DFT results

formula & symmetry & system & method & remark & result \\
\hline
TiRuPtAl & P4mm & - & DFT-r2SCAN & - & mean density of states in a window of roughly ±0.4 eV centred on E$_F$ 0.532 states/eV per atom \\
Rh$_2$PtIn & I4/mmm & cadmium incorporated on the indium sublattice, 1 of 8 replaced & DFT-HSE06 & - & mean density of states in a window of roughly ±0.4 eV centred on E$_F$ 0.780 states/eV per atom \\
CaSrCd2 & R3m & - & r2SCAN+SOC & doubtful & mean density of states in a window of roughly ±0.4 eV centred on E$_F$ 0.755 states/eV per atom \\
CaNiSb$_2$ & P4/nmm & neutral calcium vacancy defect, 32-atom supercell & v2-sregTM & - & mean density of states in a window of roughly ±0.4 eV centred on E$_F$ 0.571 states/eV per atom \\
HfZr4TiSi4 & P4/m & neutral B interstitial, 30-atom cell & DFT-r2SCAN & - & mean density of states in a window of roughly ±0.4 eV centred on E$_F$ 0.628 states/eV per atom \\
Cr3Si-type Nb$_3$Pt & - & vanadium incorporated on the platinum sublattice, 1 of 8 replaced & MS-B86bl & - & mean density of states in a window of roughly ±0.4 eV centred on E$_F$ 0.971 states/eV per atom \\
LaGaBi$_2$ & P6/mmm & - & DFT-HSE06 & - & mean density of states in a window of roughly ±0.4 eV centred on E$_F$ 0.230 states/eV per atom \\
NbCo$_2$ & Fd$\bar{3}$m & - & AM05 & - & mean density of states in a window of roughly ±0.4 eV centred on E$_F$ 1.524 states/eV per atom \\
Ta5Ru6Ni & Immm & - & DFT-r2SCAN & - & mean density of states in a window of roughly ±0.4 eV centred on E$_F$ 0.620 states/eV per atom \\
HfGaAl2 & I4/mmm & - & WC & - & mean density of states in a window of roughly ±0.4 eV centred on E$_F$ 0.309 states/eV per atom \\
Y$_3$MoC$_3$ & Cmcm & neutral yttrium vacancy defect (site 1 of 2), 28-atom supercell & DFT-HSE06 & - & mean density of states in a window of roughly ±0.4 eV centred on E$_F$ 0.206 states/eV per atom \\
Ag$_6$Cu & Immm & - & DFT-r2SCAN & - & mean density of states in a window of roughly ±0.4 eV centred on E$_F$ 0.253 states/eV per atom \\
Ca$_2$Fe$_3$RuSi$_2$P$_2$ & C2 & - & DFT-r2SCAN & - & mean density of states in a window of roughly ±0.4 eV centred on E$_F$ 0.636 states/eV per atom; ΔE$_{mix}$ vs. I4mm CaFe$_2$SiP and I4mm CaRu$_2$SiP 14.81 meV atom⁻¹ \\
Si$_2$CGe & Pmm2 & - & r2SCAN+SOC & - & mean density of states in a window of roughly ±0.4 eV centred on E$_F$ 0.088 states/eV per atom \\
PdIn & Pm-3m & Ca substituting for In, 1 in 16 & BEEF-vdW & - & mean density of states in a window of roughly ±0.4 eV centred on E$_F$ 0.387 states/eV per atom \\
diamond cubic tin & - & substitutional lutetium dopant, 1 of 32 replaced & DFT-PBEsol & - & mean density of states in a window of roughly ±0.4 eV centred on E$_F$ 0.215 states/eV per atom \\